3R-MoS2, K incorporated on the Mo sublattice (K_Mo) | DFT-HSE06 (remark: a charge may not be stable) | transition level above valence band (-2/-3) 1.20 eV | transition level below conduction band (-2/-3) 0.10 eV
cubic La2O3 in Ia-3, B incorporated on the O sublattice (B_O) | DD-RSH-CAM (remark: r2SCAN misplaces the host's 4f levels; the host's gap may be too wide) | transition level above valence band (+4/+2) 4.47 eV | transition level below conduction band (+4/+2) 1.74 eV | transition level above valence band (+2/+1) 4.99 eV | transition level below conduction band (+2/+1) 1.23 eV | transition level above valence band (+1/-1) 5.25 eV | transition level below conduction band (+1/-1) 0.97 eV
GaAl7N8 in Cm, Pd incorporated on the Al sublattice (Pd_Al), an ordered alloy, on the 2a site with 4 N neighbours at a mean 1.90 Å | DD-RSH-CAM (remark: less sure for a partly filled d or f shell) | transition level above valence band (-1/-2) 4.06 eV | transition level below conduction band (-1/-2) 1.93 eV | transition level above valence band (-2/-3) 5.14 eV | transition level below conduction band (-2/-3) 0.85 eV
beta-Ga2O3 in C2/m, O-In pair (O_i–In_Ga), in its lowest form at each charge | DD-r²SCAN (remark: the pair may not be bound; not checked against measurements) | transition level above valence band (0/-2) 3.76 eV | pressure coefficient of the transition level's height above the valence band (0/-2) -2 meV/GPa | pressure coefficient of the transition level's depth below the conduction band (0/-2) 47 meV/GPa